## KLaTe2 [R-3m], Mg on La's site
HSE06 hybrid DFT results
(1+/1-) defect level above the top of the valence band: 0.52 eV
(1+/1-) defect level below the bottom of the conduction band: 1.68 eV

## Sr<sub>4</sub>Ba<sub>3</sub>O<sub>7</sub> [Immm], strontium vacancy (V<sub>Sr</sub>), on the 4i (0, 0, 0.43) site
r2SCAN with HSE06 band edges results
remark: further charges may be stable
spectral width of the emission at T = 300 K (e⁻ capture, initial q = -1): 0.51 eV

## (10-11)-oriented C14 Laves phase Fe<sub>2</sub>Nb surface [P6<sub>3</sub>/mmc], terminated by half a plane of Nb, with 2 Fe beneath
r2SCAN meta-GGA results
WF: 4.11 eV

## D019 PtCo<sub>3</sub>, isolated Sb solute atom
r2SCAN meta-GGA results
remark: it replaces Pt; with a chemical potential of -0.47 eV for the replaced atom
solution energy relative to the elemental solute: 0.76 eV

## 2H-MoS<sub>2</sub> [P6<sub>3</sub>/mmc], substitutional chlorine on the sulfur site paired with substitutional tungsten on the molybdenum site (Cl<sub>S</sub>–W<sub>Mo</sub>)
r2SCAN meta-GGA results
pair binding energy (Cl<sub>S</sub><sup>1+</sup> + W<sub>Mo</sub><sup>0</sup> ⇌ (Cl<sub>S</sub>-W<sub>Mo</sub>)<sup>1+</sup>, > 0 is attractive): -0.05 eV
pair binding energy (Cl<sub>S</sub><sup>0</sup> + W<sub>Mo</sub><sup>0</sup> ⇌ (Cl<sub>S</sub>-W<sub>Mo</sub>)<sup>0</sup>, > 0 is attractive): -0.08 eV

## In<sub>2</sub>S<sub>3</sub> [R-3c], sulfur vacancy (V<sub>S</sub>)
DD-RSH-CAM results
(2+/1+) defect level above the top of the valence band: 1.55 eV
(2+/1+) defect level below the bottom of the conduction band: 0.02 eV
(1+/0) defect level above the top of the valence band: 1.57 eV
(1+/0) defect level below the bottom of the conduction band: 0.00 eV

## (001)-oriented Ir<sub>2</sub>S<sub>3</sub> surface [Pbcn], terminated by half a plane of S, with S and Ir beneath
r2SCAN meta-GGA results
surface energy per unit area: 1.48 J m-2

## Ba2BN2F [Pnma], O on F's site
r2SCAN with HSE06 band edges results
remark: further charges may be stable
spectral width of the emission at T = 300 K (e⁻ capture, initial q = 0): 0.45 eV

## β-KBH<sub>4</sub>, substitutional germanium on the boron site (Ge<sub>B</sub>)
r2SCAN with HSE06 band edges results
(1+/0) defect level above the top of the valence band: 5.12 eV
(1+/0) defect level below the bottom of the conduction band: 2.28 eV
(0/1-) defect level above the top of the valence band: 5.17 eV
(0/1-) defect level below the bottom of the conduction band: 2.23 eV

## (01-12)-oriented PtCoF<sub>6</sub> surface [R-3], F-terminated, with 2 F beneath, from the bulk band edges
HSE06 hybrid DFT results
electron affinity (EA): 5.67 eV

## (001)-oriented CoSr<sub>2</sub>N<sub>2</sub> surface [I4/mmm], Sr-terminated, with N beneath, from the bulk band edges
r2SCAN meta-GGA results
electron affinity (EA): 1.57 eV

## ordered Mg<sub>0.8</sub>Zn<sub>0.2</sub>Se [R3m], zinc vacancy (V<sub>Zn</sub>)
r2SCAN+rVV10 with HSE06 band edges results
remark: further charges may be stable
number of singly occupied orbitals in the +2 charge state: 0.00
number of singly occupied orbitals in the -1 charge state: 1
number of singly occupied orbitals in the -2 charge state: 0.00

## chalcopyrite GaCuTe<sub>2</sub>, copper vacancy (V<sub>Cu</sub>), at the defect's most favorable μ limit
r2SCAN+rVV10 with HSE06 band edges results
midgap formation energy: -0.38 eV

## (10-10)-oriented CuLa<sub>3</sub>SiS<sub>7</sub> surface [P6<sub>3</sub>], S-terminated, with S and La beneath
r2SCAN meta-GGA results
surface energy per unit area: 0.66 J m-2

## (110)-oriented C15b Ni<sub>4</sub>MgCa surface, CaMgNi<sub>2</sub>-terminated, with 2 Ni beneath
r2SCAN meta-GGA results
WF: 3.22 eV

## Al<sub>2</sub>GaN<sub>3</sub> [Cm], nitrogen-on-aluminum antisite (N<sub>Al</sub>), 2a site (0.67, 0, 0.33), most favorable growth conditions for the defect
r2SCAN with HSE06 band edges results
remark: further charges may be stable
E<sub>f</sub>(q = +2, E<sub>F</sub> = E<sub>VBM</sub>): 5.89 eV
E<sub>f</sub>(q = +1, E<sub>F</sub> = E<sub>VBM</sub>): 6.87 eV
E<sub>f</sub>(q = 0, E<sub>F</sub> = E<sub>VBM</sub>): 9.17 eV
E<sub>f</sub>(q = -1, E<sub>F</sub> = E<sub>VBM</sub>): 11.79 eV
E<sub>f</sub>(q = -2, E<sub>F</sub> = E<sub>VBM</sub>): 15.70 eV